Simulation summary

formula & symmetry & case & method & ionization energy [eV] \\
\hline
K2NiF4-type Ca2SiO4 & I4/mmm & (001) surface, 11.6 Å film & PBEsol & 4.12 \\